Simulation summary

Calculations on YSiTe3 (R-3) with r2SCAN+rVV10 yield a bulk modulus of 23 GPa.
With HSE, we obtain for CsNdSb4O12 (P-31m) (remark: 4f levels left out) a calculated least direct gap of 4.94 eV and a calculated band gap with spin-orbit coupling of 4.83 eV.
With r²SCAN, we obtain for the (010) surface of monoclinic YMg<sub>5</sub>Al<sub>9</sub>C<sub>10</sub> (Cm) a surface energy of 2.36 J/m2.
With r2SCAN+rVV10, we obtain for CdIn2SnP4 (I-42m) a shear modulus of 32 GPa and a Young's modulus of 84 GPa.
With r2SCAN, for the best-conducting or the mean polarisation, we obtain for rhombohedral La<sub>8</sub>Pt<sub>3</sub>Te<sub>5</sub> (R-3m) (remark: above a zero of ε1 at 1.22 eV that is too damped to count) an energy of the lowest plasmon for the best-conducting or the mean polarisation of 12.90 eV.
With r2SCAN+rVV10, we obtain for monoclinic PdPt<sub>2</sub>P<sub>6</sub> (P2<sub>1</sub>/c) a shear modulus of 123 GPa and a Young's modulus of 302 GPa.
With r²SCAN, we obtain for orthorhombic GeSiO<sub>4</sub> (Cmmm) (temperature: 300) a lattice thermal conductivity in its best direction at 300 K by the Boltzmann equation in r2SCAN of 67.59 W/(m K), a mean lattice thermal conductivity with one isotope of each element at 300 K by the Boltzmann equation in r2SCAN of 54.85 W/(m K), a share of the heat-carrying phonons' scattering that is by four-phonon collisions at 300 K by the Boltzmann equation in r2SCAN of 2.0 %, a free path beyond which half of the heat is carried at 300 K by the Boltzmann equation in r2SCAN of 63.4 nm, a lattice thermal conductivity along a at 300 K by the Boltzmann equation in r2SCAN of 40.63 W/(m K) and a lattice thermal conductivity along b at 300 K by the Boltzmann equation in r2SCAN of 49.03 W/(m K).
Calculations on trigonal Mg<sub>3</sub>Al<sub>13</sub>O<sub>2</sub> (P-3m1) with r²SCAN yield a volume of 14.9 Å³/atom.